Relaxed structures from a DFT study of Cu on Ga's site next to Se on As's site in GaAs (F-43m)

They can include metastable forms, forms that only their symmetry keeps from distorting, and reference structures, such as a clean host or a free molecule. Many lattices were held, and may come from another functional. Learned potentials proposed many of the starting structures, and made any amorphous part.

A supercell with the defect (107 As, 1 Cu, 107 Ga and 1 Se atoms, charge -1), relaxed in r2SCAN:
216
Lattice="0 0 -17.0037 17.0042 0 0 0 -17.0043 0" pbc="T T T"
Cu 16.999 -17 -16.999
Ga -0.001 -11.354 -17.002
Ga 5.67 -11.335 -16.999
Ga 2.833 -8.508 -17.001
Ga 5.673 -5.673 -17.001
Ga 11.334 -5.67 -16.999
Ga 2.865 -2.865 -16.985
Ga 8.508 -2.833 -17.001
Ga 11.354 0.001 -17.002
Ga 2.795 -14.186 -16.94
Ga 14.185 -2.795 -16.94
As 1.367 -15.645 -15.65
As 7.082 -15.587 -15.587
As 12.772 -15.591 -15.59
As 9.922 -12.756 -15.587
As 15.591 -12.772 -15.59
As 4.258 -12.745 -15.587
As 1.416 -9.923 -15.587
As 7.088 -9.917 -15.586
As 12.756 -9.922 -15.587
As 4.248 -7.084 -15.587
As 9.917 -7.088 -15.586
As 15.586 -7.082 -15.587
As 12.745 -4.258 -15.587
As 1.393 -4.23 -15.583
As 7.084 -4.249 -15.587
As 4.23 -1.393 -15.583
As 9.923 -1.416 -15.587
As 15.645 -1.367 -15.65
Ga 2.792 -16.939 -14.188
Ga 0.048 -14.207 -14.207
Ga 5.664 -14.167 -14.166
Ga 11.352 -14.183 -14.182
Ga 14.183 -11.352 -14.182
Ga 2.836 -11.34 -14.166
Ga 8.506 -11.339 -14.171
Ga 0 -8.504 -14.173
Ga 5.667 -8.502 -14.169
Ga 11.339 -8.506 -14.171
Ga 2.827 -5.655 -14.18
Ga 8.502 -5.668 -14.169
Ga 14.166 -5.664 -14.166
Ga 5.655 -2.827 -14.18
Ga 11.34 -2.835 -14.166
Ga 16.939 -2.792 -14.188
Ga 8.504 0 -14.173
Ga 14.207 -0.048 -14.207
As 9.922 -15.587 -12.756
As 15.59 -15.59 -12.774
As 1.414 -12.754 -12.755
As 7.088 -12.752 -12.752
As 12.756 -12.756 -12.757
As 4.251 -9.917 -12.752
As 9.92 -9.92 -12.753
As 15.587 -9.922 -12.756
As 1.416 -7.08 -12.757
As 7.084 -7.084 -12.753
As 12.752 -7.088 -12.753
As 9.917 -4.251 -12.752
As 4.246 -4.246 -12.755
As 1.412 -1.412 -12.771
As 7.08 -1.416 -12.757
As 12.754 -1.414 -12.755
As 4.256 -15.587 -12.748
As 15.587 -4.256 -12.747
Ga 17.002 -17.002 -11.354
Ga 14.183 -14.183 -11.352
Ga 5.669 -16.998 -11.335
Ga 2.835 -14.166 -11.341
Ga 8.506 -14.172 -11.339
Ga 0.005 -11.34 -11.34
Ga 5.669 -11.336 -11.336
Ga 11.341 -11.341 -11.341
Ga 2.833 -8.499 -11.339
Ga 8.503 -8.503 -11.337
Ga 14.172 -8.506 -11.339
Ga 5.664 -5.664 -11.34
Ga 11.336 -5.669 -11.336
Ga 16.998 -5.669 -11.335
Ga 2.819 -2.819 -11.35
Ga 8.499 -2.833 -11.339
Ga 14.166 -2.835 -11.341
Ga 11.34 -0.005 -11.34
As 1.415 -15.587 -9.924
As 7.087 -15.586 -9.918
As 12.755 -15.587 -9.923
As 4.251 -12.752 -9.918
As 9.921 -12.753 -9.92
As 15.587 -12.755 -9.923
As 1.417 -9.918 -9.919
As 7.085 -9.919 -9.919
As 12.753 -9.921 -9.92
As 4.25 -7.083 -9.92
As 9.919 -7.085 -9.919
As 15.586 -7.087 -9.918
As 7.083 -4.25 -9.92
As 12.752 -4.251 -9.918
As 1.416 -4.249 -9.923
As 4.249 -1.416 -9.923
As 9.918 -1.417 -9.919
As 15.587 -1.415 -9.924
Ga 2.832 -17.001 -8.509
Ga 8.503 -17.002 -8.503
Ga 0.001 -14.173 -8.504
Ga 5.668 -14.169 -8.502
Ga 11.339 -14.172 -8.505
Ga 2.834 -11.339 -8.5
Ga 8.503 -11.337 -8.503
Ga 14.172 -11.34 -8.505
Ga 5.667 -8.502 -8.502
Ga 11.337 -8.503 -8.503
Ga 17.002 -8.503 -8.503
Ga 2.83 -5.665 -8.506
Ga 8.502 -5.667 -8.502
Ga 14.169 -5.668 -8.502
Ga 5.665 -2.83 -8.506
Ga 11.339 -2.834 -8.5
Ga 17 -2.832 -8.509
Ga 14.173 -0.001 -8.504
As 4.248 -15.587 -7.085
As 9.917 -15.587 -7.088
As 15.586 -15.586 -7.083
As 1.416 -12.756 -7.082
As 7.085 -12.753 -7.084
As 12.753 -12.753 -7.087
As 4.251 -9.919 -7.084
As 9.919 -9.919 -7.085
As 15.586 -9.918 -7.088
As 1.418 -7.086 -7.087
As 7.085 -7.085 -7.085
As 12.753 -7.085 -7.084
As 4.252 -4.252 -7.088
As 9.919 -4.251 -7.084
As 15.586 -4.248 -7.085
As 1.415 -1.415 -7.09
As 7.086 -1.418 -7.087
As 12.756 -1.416 -7.082
Ga 5.673 -17 -5.673
Ga 11.335 -16.999 -5.669
Ga 2.828 -14.179 -5.656
Ga 8.503 -14.17 -5.667
Ga 14.167 -14.168 -5.662
Ga 5.665 -11.34 -5.665
Ga 11.337 -11.337 -5.668
Ga 16.999 -11.335 -5.669
Ga 2.831 -8.506 -5.666
Ga 8.503 -8.503 -5.667
Ga 14.17 -8.503 -5.667
Ga 5.668 -5.668 -5.668
Ga 11.34 -5.665 -5.665
Ga 17 -5.673 -5.673
Ga 2.833 -2.833 -5.68
Ga 8.506 -2.831 -5.666
Ga 14.179 -2.828 -5.656
Ga 0.002 -0.002 -5.665
As 12.748 -15.588 -4.256
As 9.918 -12.753 -4.251
As 15.588 -12.748 -4.257
As 1.417 -9.922 -4.25
As 7.084 -9.92 -4.251
As 12.753 -9.918 -4.251
As 4.252 -7.087 -4.253
As 9.92 -7.084 -4.251
As 1.426 -4.259 -4.259
As 7.088 -4.253 -4.253
As 4.259 -1.426 -4.259
As 1.394 -15.582 -4.233
As 7.084 -15.587 -4.249
As 4.247 -12.755 -4.247
As 15.587 -7.084 -4.249
As 12.755 -4.247 -4.247
As 9.922 -1.417 -4.25
As 15.582 -1.394 -4.233
Ga 2.866 -16.984 -2.868
Ga 16.983 -2.866 -2.868
Ga 8.508 -17.001 -2.833
Ga 14.187 -16.942 -2.792
Ga 5.656 -14.18 -2.828
Ga 11.343 -14.167 -2.834
Ga 16.942 -14.187 -2.792
Ga 2.821 -11.348 -2.821
Ga 8.501 -11.34 -2.833
Ga 14.167 -11.343 -2.834
Ga 5.666 -8.506 -2.831
Ga 11.34 -8.501 -2.833
Ga 17.001 -8.508 -2.833
Ga 2.833 -5.679 -2.833
Ga 8.506 -5.666 -2.831
Ga 14.18 -5.656 -2.828
Ga 5.679 -2.833 -2.833
Ga 11.348 -2.821 -2.821
As 4.232 -15.582 -1.396
As 9.924 -15.588 -1.416
As 15.649 -15.649 -1.367
As 1.414 -12.768 -1.414
As 7.081 -12.757 -1.417
As 12.756 -12.756 -1.413
As 4.25 -9.922 -1.417
As 9.919 -9.919 -1.417
As 15.588 -9.924 -1.416
As 1.416 -7.089 -1.416
As 7.086 -7.086 -1.418
As 12.757 -7.081 -1.416
As 4.259 -4.259 -1.426
As 9.922 -4.25 -1.417
As 15.582 -4.232 -1.395
Se 1.416 -1.417 -1.418
As 7.089 -1.416 -1.416
As 12.769 -1.414 -1.413
Ga 8.505 -14.174 -0.001
Ga 14.209 -14.209 -0.045
Ga 11.341 -11.341 -0.005
Ga 8.504 -8.504 0.001
Ga 14.173 -8.505 0
Ga 0.002 -5.664 -0.002
Ga 5.664 -0.002 -0.003
